Computed values

With r2SCAN, we obtain for the Li2SnN2(11-20) surface (space group No. 164) (film 9.8 angstroms in thickness) an electron affinity (EA) of 3.40 eV.